First-principles data

Q: What does r²SCAN with HSE06 band edges give for a Sb-for-Ge substitution (SbGe) in chalcopyrite magnesium germanium diarsenide?
A: The ZPL (h⁺ capture at q = 0) is 1.23 eV, the Franck–Condon relaxation energy on hole trapping by the 0 charge state is 0.31 eV, the average phonon energy for hole capture in charge state 0 is 19 meV, the Huang–Rhys factor (lower bound) for hole capture in the 0 charge state is 16.4, the classical barrier ΔEb for non-radiative hole capture in the 0 charge state is 0.68 eV and the luminescence band maximum for radiative capture of a hole by the defect with charge 0 is 0.92 eV.

Task: estimate the r²SCAN+rVV10 with HSE06 band edges result for a Se-on-Si antisite (SeSi) in SiSe2 (silicon(IV) selenide) (I-42d).
Answer: ZPL (h⁺ capture at q = -1) 1.80 eV, Franck–Condon relaxation energy on hole trapping by the -1 charge state 0.52 eV, average phonon energy for hole capture in charge state -1 21 meV, Huang–Rhys factor (lower bound) for hole capture in the -1 charge state 24.5, classical barrier ΔEb for non-radiative hole capture in the -1 charge state 0.79 eV and luminescence band maximum for radiative capture of a hole by the defect with charge -1 1.28 eV

Q: What does r²SCAN+rVV10 with HSE06 band edges give for Cr on In's site in CdInPSe (R3m) (remark: further charges may be stable)?
A: The zero-phonon transition energy for electron capture by the q = +1 defect is 0.95 eV, the structural relaxation energy after a defect of charge +1 captures an electron is 0.25 eV, the average vibrational quantum for electron capture by a centre of charge +1 is 28 meV, the lower bound to the Huang-Rhys S factor for electron capture at a centre in charge state +1 is 8.8, the configuration-coordinate crossing-point barrier for electron capture by the +1 charge state is 0.50 eV and the Eem (radiative e⁻ capture, initial charge +1) is 0.70 eV.

Q: What does r²SCAN with HSE06 band edges give for a Cl-for-O substitution (ClO) in α-aluminium orthophosphate (direct coordinates 0.16 0.74 0.78, Wyckoff symbol 6c)?
A: The ZPL (h⁺ capture at q = -1) is 4.82 eV, the Franck–Condon relaxation energy on hole trapping by the -1 charge state is 2.62 eV, the average phonon energy for hole capture in charge state -1 is 48 meV, the classical barrier ΔEb for non-radiative hole capture in the -1 charge state is 0.46 eV, the luminescence band maximum for radiative capture of a hole by the defect with charge -1 is 2.20 eV and the emission linewidth at room temperature for hole capture by the -1 charge state is 0.98 eV.